At the r²SCAN level, SrGeH (space group Cmcm) shows an electrical resistivity due to phonon scattering at 300 K in the direction of highest conductivity, calculated with r²SCAN of 23.28 micro-ohm cm, a r2SCAN electrical resistivity anisotropy ratio (max/min) of 4.2, a Ziman resistivity ρe-ph at T = 77 K (r²SCAN) of 9.01 micro-ohm cm, a temperature coefficient of the phonon-limited resistivity at 300 K of 0.359 % per K, a Drude relaxation time at 300 K (r2SCAN) of 8.1 fs and a plasma energy ħω_p (r2SCAN) of 3.63 eV.
According to r2SCAN, from the elastic constants, the lithium lutetium magnesium nitride LiLuMgN2 (space group P3m1) has a compressional wave speed in the polycrystal of 6.51 km/s, a polycrystalline shear wave velocity vs of 4.05 km/s and a Debye temperature θD calculated from elastic constants of 587 K.